Simulation summary

- Ta3W5ReRu (P4mm), wavelength: 633, thickness: 10: PBE C* value in CIELAB colour space 3, solar absorptance of a flat surface 37 %, daylight transmittance at a film thickness of 10 nm 19 %, hyperbolic bandwidth 0.00 eV, difference in reflectivity between polarization directions at a wavelength of 633 nm 0 points, spectrally averaged (400–700 nm) volume-normalised absorption of a small nanosphere in water 10.1 μm² per μm³
- Na2AuP (Cmcm): r2SCAN, fully quasi-harmonic direction-averaged CLTE at 300 K (full QHA with r2SCAN) 38.7 10⁻⁶/K
- KF3 (I4/mcm): HSE06 formation energy per atom -1.32 eV atom⁻¹
- Hf3PdN (Cmcm): r2SCAN+rVV10 formation energy per atom -1.18 eV atom⁻¹